ZrCu5P (P4/mmm, no. 123); hybrid DFT (HSE06); density of states within about 0.2 eV of the Fermi energy: 0.550 states/eV per atom; Voigt–Reuss–Hill shear modulus: 22.45 GPa; Hill Young's modulus E_H: 63.18 GPa; elastic stiffness coefficient c11: 158.0 GPa; elastic stiffness coefficient c12: 91.24 GPa; elastic stiffness coefficient c13: 93.19 GPa
Heusler ZrPd2Al (Fm-3m, no. 225), (001) biaxial strain, ε = +2%; EAM (force field); volume per atom: 17.9 Å^3/atom
TaTiW8 (P-1, no. 2); DFT (LDA); density of states within about 0.2 eV of the Fermi energy: 0.466 states/eV per atom
SrMo2SiGeC (P4mm, no. 99); r2SCAN+SOC; calculated band gap: 0.00 eV